DFT results

Compound; Symmetry; Functional; Shear modulus G [GPa]; Elastic modulus [GPa]
La9Ni5O19; Fmm2; DFT (r2SCAN); 59; 155
LaRu4B4; P42/n; DFT (r2SCAN); 105; 273